Simulation summary

* copper(111) contact to hafnium diselenide monolayer: r²SCAN+rVV10 with HSE06 band edges (remark: this method failed a lab check: a barrier's change between two contacts, against spectra) n-type Schottky barrier 0.171 eV, p-type Schottky barrier 0.965 eV
* vanadium nitride (100) (Fm-3m)/CsS(011) (Immm), lattice match 2: r²SCAN+rVV10 with HSE06 band edges (remark: this method failed a lab check: a barrier's change between two metals on one substrate) n-type Schottky barrier 1.46 eV, p-type Schottky barrier 1.24 eV
* Fm-3m Cu(111) on P42/mnm TiO2(110), fit 4: r²SCAN+rVV10 with HSE06 band edges (remark: this method failed a lab check: a barrier's change between two metals on one substrate) n-type Schottky barrier 0.418 eV, p-type Schottky barrier 2.96 eV
* ruthenium(0001) bonded to lead(II) oxide (001) (litharge type): r²SCAN+rVV10 with HSE06 band edges n-type Schottky barrier 0.680 eV
* monolayer HfSe2 on Ag(111): r²SCAN+rVV10 with HSE06 band edges (remark: this method failed a lab check: a barrier's change between two contacts, against spectra) n-type Schottky barrier 0.171 eV, p-type Schottky barrier 0.965 eV
* V2B3(111) (Cmcm)/Ba2ZrS4(101) (I4/mmm): r²SCAN+rVV10 with HSE06 band edges (remark: this method failed a lab check: a barrier's change between two metals on one substrate) n-type Schottky barrier -0.523 eV, p-type Schottky barrier 1.88 eV
* Nb2Se3(10-1) (P2_1/m)/Ba2ZnBi2(010) (Ibam): r²SCAN+rVV10 with HSE06 band edges (remark: this method failed a lab check: a barrier's change between two metals on one substrate) n-type Schottky barrier 0.414 eV, p-type Schottky barrier -0.382 eV
* nickel monosilicide (001) (Pnma)/germanium dioxide (10-10) (P3_121): r²SCAN+rVV10 with HSE06 band edges (remark: this method failed a lab check: a barrier's change between two metals on one substrate) n-type Schottky barrier 1.56 eV, p-type Schottky barrier 3.88 eV